According to PBEsol, Sn substituting for Hf in HfMoCN (P3m1) (1 in 9) has a substitution energy of 3.73 eV.